Computed values

r²SCAN+rVV10 run on monoclinic (P21/c) Hf0.25Zr0.75O2 with Ge on 3.12% of the cation sites, stress-free, one quasi-random Zr24Hf7GeO64 cell (remark: not checked against measurements) finished: shortest axis of the pseudocubic unit cell = 5.116 angstrom, intermediate pseudocubic lattice constant = 5.190 angstrom, pseudocubic long-axis length = 5.308 angstrom
DFT (LDA) run on ZrO2 (monoclinic, P21/c), lattice-matched to the polar phase's (011) plane under +2% biaxial strain, in its own preferred orientation by energy (remark: not checked against measurements) finished: shortest axis of the pseudocubic unit cell = 4.897 angstrom, intermediate pseudocubic lattice constant = 4.991 angstrom, pseudocubic long-axis length = 5.318 angstrom
DFT (LDA) run on HfO2 in the antipolar Pbca structure with a cation-site Ce doping level of 3.12%, zero stress, one Hf31CeO64 special quasirandom structure (SQS) finished: shortest axis of the pseudocubic unit cell = 4.965 angstrom, intermediate pseudocubic lattice constant = 5.015 angstrom, pseudocubic long-axis length = 5.186 angstrom
DFT-r2SCAN run on P21/c HfO2 with 6.25% of the cations replaced by Gd, charge-balanced by O vacancies at 1.56% site concentration, epitaxially strained to the (111) plane of the polar phase at +3% biaxial strain, in its own lowest-energy orientation, single Hf30Gd2O63 SQS (remark: not checked against measurements) finished: shortest axis of the pseudocubic unit cell = 5.012 angstrom, intermediate pseudocubic lattice constant = 5.176 angstrom, pseudocubic long-axis length = 5.337 angstrom